r2SCAN meta-GGA run on Ti3AsN in Cmcm finished: ħω_p (r²SCAN) = 2.81 eV, electrical resistivity of a square nanowire 8 nm wide at 300 K (r2SCAN) = 51.1 μΩ-cm, electrical resistivity due to phonon scattering at 77 K, calculated with Ziman's formula and the r2SCAN functional = 3.85 μΩ-cm, τ_Drude (300 K, r2SCAN) = 13.7 fs, temperature coefficient of the phonon-limited resistivity at 300 K in r2SCAN = 0.418 % per K, ratio of the largest to the smallest principal resistivity calculated with r2SCAN = 2.13